Simulation summary

Q: What does DFT (PBEsol) give for NaScGeO4 [I-4]?
A: The V/N is 16 Å^3/atom.